Task: estimate the ωB97M-V/SMD//B3LYP-D4 result for IM3 of F⁻-mediated Si-Ge bond scission in the SiH2(GeH3)-GeH3 cluster (SiGe model) in aqueous solution (2 further explicit waters, etchant at 1 mol/L, associative path; at this point: with the bond broken and a new group on the center).
Answer: intrinsic atomic orbital (IAO) charge on the Si center 0.93 e and IAO charge on the leaving Ge -0.41 e